We ran DFT-PBEsol on CaTaIr (P4/nmm) and found that its DOS within ~0.2 eV of E_F is 0.664 states/eV per atom.
We ran DFT-HSE06 on a (010) film of Ru2CuAl3 (about 12 Å thick ({110} on the underlying cubic axes), with Co for the outermost Ru) and found that its DOS within ~0.2 eV of E_F is 0.223 states/eV per atom, its spin polarization near E_F is 39.13 % and its maximum site-projected spin moment is 1.760 Bohr magnetons.
We ran DFT-PBEsol on the (11-20) surface of HfTi2C2N (P3m1) (4.7 Å film) and found that its DOS within ~0.2 eV of E_F is 0.460 states/eV per atom.
When Ti4AuC2Sb (P-6m2) is calculated with DFT-PBEsol, the DOS within ~0.2 eV of E_F is 0.607 states/eV per atom, the polycrystalline shear modulus in the Voigt-Reuss-Hill approximation is 67.26 GPa, the isotropic Young's modulus in the Voigt–Reuss–Hill (VRH) scheme is 177.3 GPa, the single-crystal elastic constant C11 is 256.2 GPa, the single-crystal elastic constant C12 is 126.8 GPa and the single-crystal elastic constant C13 is 101.6 GPa.